DFT results

[HISS] a Ge dangling bond (backed by two Si and one Ge) near the interface of SiO2 on relaxed Si0.25Ge0.75(001), 0.9 Å into the Si0.25Ge0.75 from interface 1 (remark: one site in one model; one charge is only metastable; the same calculation in HSE06 failed its lab check on Si and SiC): transition level above valence band of Si0.25Ge0.75 (+1/0) = -0.37 eV